Within DFT-PBE, Cr2PAs (Pmn21) (+1% [010] uniaxial strain) (remark: doubtful) is found to have a net moment of 0.39 μB/atom.
Within HSE06@PBE, LiBiO3 (R-3) (lattice parameters set to LiNbO3 values) is found to have a theoretical smallest direct gap of 3.184 eV. Experiment gives unstrained LiBiO3 (Pccn) an optical gap of 1.8 eV (diffuse reflectance).